Calculated properties

amorphous InGaZnO4, Zn atom (bonded to 4 O; 2.53 Å from the defect) at interstitial H (charge +1; as a hydroxyl; nearest metals Zn at 2.5 Å, Zn at 2.5 Å, In at 2.6 Å, Zn at 2.7 Å and Ga at 3.1 Å)
functional: r2SCAN meta-GGA
remark: not checked against measurements; a learned potential made the glass; includes a lasting rearrangement of the glass; without the cell's charged background, about 0.2 eV higher per unit of positive charge; with the core hole its sign may differ
Zn 1s BE shift (initial state only) vs. mean Zn BE of the defect-free film: 0.25 eV
Zn 1s BE shift (initial state only, same atom, defective minus pristine): -0.12 eV

a-SiO2 with a surface fluorine concentration of 4.1 at./nm², etch step (*O)2SiF2 + FNO(g) → (*O)SiF3 + *ONO (FNO breaking the Si-O back bond), at the Si that starts bonded to F at 1.56, F at 1.58, O at 1.60 and O at 1.61 Å, whose 1.61 Å bond breaks, 1.45 nm² cell
functional: transition-state theory on HSE06-D3(BJ)//r²SCAN+rVV10 with a CCSD(T) cluster correction
remark: r2SCAN+rVV10 missed its lab check on barriers; a lower path may exist; one patch of a glass that a learned potential made; one site of one small amorphous model; the surface is metastable, as it has a lower form
log10 of the reaction rate per free site in s⁻¹ from the gas phase at 1 Torr and 25 °C: -2.2
log10 of the reaction rate per free site in s⁻¹ from the gas phase at 1 Torr and 250 °C: -0.8
log10 of the reaction rate per free site in s⁻¹ from the gas phase at 1 Torr and 600 °C: 0.1
log10 k (k in s⁻¹, reaction from the adsorbed state, 25 °C): 4.2
log10 k (k in s⁻¹, reaction from the adsorbed state, 250 °C): 7.1
log10 k (k in s⁻¹, reaction from the adsorbed state, 600 °C): 8.6

two-step Ru-on-Ru(0001) thermal ALD (step 1: Ru(C6H6)(η⁴-C(CH2)3), step 2: (CH3)2NNH2), doses: 10 Pa for 2 s then 100 Pa for 10 s, with 5 s purges, tmm: trimethylenemethane
functional: a mean-field microkinetic model on optB88-vdW//rev-vdW-DF2 (worse than guessing on published processes)
remark: this model missed its lab check; the model has no sink for the precursor's carbon, so any that stays limits growth; no growth of Ru, with solid C favoured; that may be false, as this functional puts deposition too far uphill
net number of Ru atoms deposited per unit area per cycle at 100 °C: 0.00 atoms/nm²
net number of Ru atoms deposited per unit area per cycle at 200 °C: 0.00 atoms/nm²